Calculated properties

Rh2HfSr (P4/mmm)
functional: DFT-r2SCAN
mean imaginary part of the interband dielectric function from 800 to 2500 nm: 36

Os4CaSi2 (Cmmm)
functional: DFT-r2SCAN
mean imaginary part of the interband dielectric function from 800 to 2500 nm: 11